Formula; Space group; System; Theory; Result; lab value
orthorhombic (PH4)(PO2F2); #67; -; r2SCAN+rVV10; "density 2.19 g/cm³; cohesive energy 3.73 eV/atom"; -
monoclinic Bi2CoHfO6; #14; -; DFT (r2SCAN); "density 9.65 g/cm³; energy above competing phases 96 meV/atom; cohesive energy 5.20 eV/atom"; -
orthorhombic Si2O3Br2; #37; -; r2SCAN+rVV10; "density 2.68 g/cm³; energy above competing phases 43 meV/atom; cohesive energy 5.26 eV/atom"; -
orthorhombic Cs2PbSn; #59; -; DFT (r2SCAN); "density 4.88 g/cm³; cohesive energy 2.26 eV/atom"; -
orthorhombic CsTi4Hg4; #65; -; DFT (r2SCAN); "density 8.25 g/cm³; energy above competing phases 175 meV/atom; cohesive energy 2.38 eV/atom; states at Fermi level 0.83 per eV per atom"; -
tetragonal ScMgCuHg; #129; treated as non-magnetic; DFT (r2SCAN); "density 7.60 g/cm³; cohesive energy 2.84 eV/atom; states at Fermi level 0.539 per eV per atom"; -
Eu2(OH)F3; Pmn21; -; DFT (r2SCAN); "density 6.89 g/cm³; energy above competing phases 52 meV/atom; cohesive energy 5.04 eV/atom"; -
TaBP; Pnma; -; DFT-PBE; "density 9.47 g/cm³; energy above competing phases 337 meV/atom; cohesive energy 6.37 eV/atom; states at Fermi level 0.47 per eV per atom"; -
rhombohedral sodium hexachloropalladate(IV); #148; -; DFT (r2SCAN); "density 2.79 g/cm³; energy above competing phases 8 meV/atom; cohesive energy 2.82 eV/atom"; -
tetragonal Rb3MnF6; #88; -; r2SCAN+U; "density 4.00 g/cm³; energy above competing phases -15 meV/atom"; -
hexagonal Mg2Zr6Pt; #189; -; DFT (r2SCAN); "density 6.64 g/cm³; energy above competing phases 88 meV/atom; cohesive energy 5.01 eV/atom; states at Fermi level 1.21 per eV per atom"; -
rhombohedral NH4MnAs3S6; #146; -; DFT (r2SCAN); "density 2.96 g/cm³; energy above competing phases -18 meV/atom; cohesive energy 3.29 eV/atom"; -
KAgS; P4/nmm; -; r2SCAN+rVV10; "density 4.30 g/cm³; energy above competing phases 10 meV/atom; cohesive energy 3.16 eV/atom"; -
orthorhombic sodium molybdate; #63; -; DFT (r2SCAN); "density 3.29 g/cm³; energy above competing phases 36 meV/atom; cohesive energy 4.94 eV/atom"; Na2MoO4 (cubic, H1_1 type, Fd-3m): density = 3.6 g/cm³
orthorhombic LiSiN; #63; -; r2SCAN+rVV10; "density 2.54 g/cm³; energy above competing phases 144 meV/atom; cohesive energy 4.61 eV/atom; states at Fermi level 0.04 per eV per atom"; -
NH3BH3; Pmn21; -; r2SCAN+rVV10; "density 0.84 g/cm³; energy above competing phases 48 meV/atom; cohesive energy 3.45 eV/atom"; density = 0.7799 g/cm³ (orthorhombic (low-temperature), 200 K, from measured cell)
ZnMn2Te4; I-4; -; DFT (r2SCAN); "density 5.26 g/cm³; energy above competing phases 149 meV/atom; cohesive energy 2.78 eV/atom; states at Fermi level 0.38 per eV per atom"; -
monoclinic bismuth oxide; #12; -; r2SCAN+rVV10; "density 9.22 g/cm³; energy above competing phases 91 meV/atom; cohesive energy 3.95 eV/atom"; "Bi2O3 (P21/c): cohesive energy = 3.61 eV per atom (heats of formation); Bi2O3 (bismite, P21/c): density = 9 g/cm³"
monoclinic BaHSeI; #12; -; DFT (r2SCAN); "density 3.99 g/cm³; energy above competing phases 12 meV/atom; cohesive energy 3.42 eV/atom"; -
Sr3Pd4Pt2Zn6; I4/mmm; -; r2SCAN+rVV10; "density 8.51 g/cm³; energy above competing phases 22 meV/atom; cohesive energy 3.70 eV/atom; states at Fermi level 0.30 per eV per atom"; -
IrSi3As3; Cm; -; DFT (r2SCAN); "density 6.41 g/cm³; energy above competing phases -21 meV/atom; cohesive energy 4.60 eV/atom"; -
Ti2CoNi; P4/mmm; -; DFT (r2SCAN); "density 6.63 g/cm³; energy above competing phases 39 meV/atom; cohesive energy 5.05 eV/atom; states at Fermi level 0.87 per eV per atom"; -
cubic ScCo2B; #225; -; DFT-PBE; "density 6.59 g/cm³; energy above competing phases 504 meV/atom; cohesive energy 5.12 eV/atom; states at Fermi level 0.14 per eV per atom"; -
cubic Cs2HgFe(CN)6; #225; -; r2SCAN+rVV10; "density 3.61 g/cm³; energy above competing phases 184 meV/atom; cohesive energy 5.18 eV/atom"; -